First-principles data

amorphous InGaZnO4 cooled from the melt at 270 K/ps, O atom (bonded to 2 In and 1 Ga at 1.81 to 2.18 Å), quenched structure 8, no defects; LAK on r2SCAN geometries (remark: such values missed their lab check; a learned potential made the glass); ¹⁷O quadrupolar coupling constant C_Q: 4.51 MHz